DFT results

With transition-state theory on r²SCAN+rVV10 (no better than guessing on published processes), we obtain for the initial uptake of (cyclopentadienyl)tris(dimethylamido)hafnium after the inhibitor N,N-dimethylaniline (100 Pa; a full layer wherever it stays) on bare Ru(0001) versus amorphous HfO2 with 6.7 OH per nm² (precursor at 10 Pa) (remark: this method missed its lab check on sticking probabilities; first steps on ideal surfaces, not a film's selectivity; one patch of a glass that a learned potential made; this approach missed its lab check on selectivity; uptake on Ru(0001) may be too high) a log10 uptake rate on Ru(0001) minus log10 uptake rate on HfO₂ at 150 °C of -16.5, a log10 uptake rate on Ru(0001) minus log10 uptake rate on HfO₂ at 250 °C of -15.4 and a log10 uptake rate on Ru(0001) minus log10 uptake rate on HfO₂ at 350 °C of -14.7.